| Crystal | Space group | System | Theory | Remark | Result |
|---|---|---|---|---|---|
| amorphous InGaZnO$_4$ | - | O atom (bonded to 2 In and 2 Zn; 3.53 Å from the defect) at an O vacancy (charge 0; the missing O was bonded to 2 In, 1 Ga and 1 Zn; nearest metals Ga at 1.4 Å, In at 2.0 Å, Zn at 2.5 Å, In at 2.7 Å and Zn at 3.2 Å) | HSE06 on r2SCAN geometries | such values missed their lab check; a learned potential made the glass | ¹⁷O NMR quadrupolar coupling parameter C_Q -3.47 MHz |
| B2 nickel monoaluminide | Pm$\bar{3}$m | Au-on-Ni substitution (AuNi) | PBEsol | not checked against measurements | one third of the trace of the isotropic elastic dipole tensor, Tr(P)/3 (positive if the defect expands the lattice) 9.2 eV |
| β-silicon nitride | P6$_3$/m | C-C pair (CSi–CSi), charge -1, spin 1/2, about C1 symmetry, nucleus: Si with 4 N at 1.72 to 1.76 Å, 2.77 Å from the atom with the most spin | HSE06 | this charge is never the stable one | site spin magnetisation (Voronoi-cell integration) 0.018 electrons; s-projected spin magnetization within the atom's PAW sphere 0.006 electrons; p contribution to the site's PAW-sphere spin magnetisation 0.008 electrons; d-projected spin magnetization within the atom's PAW sphere 0.003 electrons |
| gas-phase dissociative electron attachment e⁻ + HfCl3(NMe2) → HfCl2(NMe2) + Cl⁻ | - | - | ωB97M-V//ωB97X-D3(BJ) | not checked against measurements | thermochemical threshold E$_{th}$(0 K) 1.73 eV |
| bilayer of H-MoSTe (Te-Mo-S from the bottom) on WSe2 midway between AbA BaB and AbA CbC stacking | - | sites lettered from the bottom, anions in capitals, strained to a common lattice | optB86b-vdW | not checked against measurements; sensitive to the choice of valence shells | energy relative to AbA BaB stacking 32.32 meV per unit cell; d$_{int}$ (distance between the layers' facing atomic planes) 3.530 Å |
| single W adatom on clean TiC(100) | - | unreacted with the surface | RPBE | the same calculation in r2SCAN+rVV10 missed its lab check | E$_b$ = E$_{slab}$ + E$_{atom}$ − E$_{slab}$+atom 4.59 eV |
| gas-phase dissociation MoMe(CO)3⁺ → MoMe(CO)2⁺ + CO | - | - | ωB97M-V//ωB97X-D3(BJ) | not checked against measurements | dissociation energy (T = 0 K) 1.39 eV |
| Hf$_{0.5}$Zr$_{0.5}$O$_2$ (polar orthorhombic Pca2₁) doped with Lu on 6.25% of the cation sublattice and charge-balanced by vacancies on 1.56% of O sites | - | (001) film at 0% biaxial strain, one quasi-random Hf15Zr15Lu2O63 cell | LDA | not checked against measurements | calculated energy gap (counting any defect levels) 3.36 eV |
| amorphous In-Ga-Zn-O (In:Ga:Zn = 1:1:4) | - | In atom (bonded to 5 O and 1 H; to 5 O without the defect; 2.04 Å from the defect) at interstitial H (charge -1; as H on metal; nearest metals Zn at 1.7 Å, In at 2.0 Å, Zn at 2.4 Å, Zn at 3.1 Å and Ga at 3.3 Å) | LAK on r2SCAN geometries | such values missed their lab check, which had only other elements; a learned potential made the glass; usually not the lowest form at this charge; the sign means little, as η is near 1 | C_Q (e²qQ/h) of ¹¹⁵In 128 MHz |
| the second intermediate in the aqueous cleavage of the Ge-O bond of Ge(OH)3-OSi(OH)3 (a cluster model of SiGe's oxide) by H2O2 (keeping its O-O bond) | - | 3 further explicit waters, etchant at 1 mol/L, associative path; at this point: adduct | ωB97M-V/SMD//B3LYP-D4 | - | Wiberg index of the scissile Ge–O bond to the leaving group 0.37; IAO partial charge of the central Ge 1.74 e; IAO atomic charge on the departing O atom -0.85 e |
| amorphous In-Ga-Zn-O (In:Ga:Zn = 2:1:1) | - | O atom (bonded to 2 Ga and 2 Zn at 1.85 to 2.12 Å), defect-free, quenched sample 7 | r²SCAN | such values missed their lab check; a learned potential made the glass | ¹⁷O NMR quadrupolar coupling parameter C_Q -3.18 MHz; EFG asymmetry parameter η 0.69 |
| the reaction MoHF5* → MoF5* + H* on Mo(110) | - | - | optB88-vdW//rev-vdW-DF2 | this method puts whole depositions too far uphill | Δ$_r$E for separately adsorbed species -0.87 eV |